Calculated properties

formula & symmetry & case & theory & remark & result \\
\hline
HfO2 & Pca21 & Al on Hf's site next to N on O's site, charge +1, spin 1/2, on the O site with 3 Hf at a mean 2.10 Å, about C1 symmetry, nucleus: Al with 4 O at 1.81 to 2.02 Å and 1 N at 1.93 Å, part of the defect, 1.93 Å from the atom with the most spin & PBEsol on HSE06 geometries & the electron may be partly the host's own; the isotropic part lacks core polarization & isotropic component of the aluminum-27 hyperfine interaction -31.4 MHz; ²⁷Al dipolar hyperfine coupling b (A$_{∥}$ = a$_{iso}$ + 2b) 0.73 MHz \\
wurtzite AlN & P63mc & Ge on Al's site next to Sc on Al's site, charge 0, spin 1/2, about C1 symmetry, nucleus: Ge with 4 N at 1.89 to 1.97 Å, part of the defect and with the most spin & DD-PBE0 on HSE06 geometries & this charge is never the stable one & ⁷³Ge quadrupolar coupling constant -16.5 MHz; integrated spin magnetization in the atom's Voronoi volume 0.238 electrons \\